AlCo (Pm-3m), B bound to the Co vacancy, B next to 8 Al and 6 Co by r2SCAN meta-GGA (remark: run without spin, though r2SCAN would give the crystal moments) => Bader charge on B -1.79 e, volume of the B atom's Bader basin 15.2 Å3
AlSb (F-43m), B on Al's site at the intrinsic stacking fault on (111), charge 0 by r²SCAN (VASP) => Bader charge on B at the site closest to the fault plane -0.3 e, minimum B–Sb separation for the site nearest the fault plane 2.375 Å, off-center displacement of B at the site closest to the fault plane 0.01 Å, net atomic charge of B from Bader analysis, far from the fault -0.3 e, distance from B to its nearest Sb neighbor in the bulk-like region far from the fault 2.372 Å, off-center displacement of B far from the fault 0.00 Å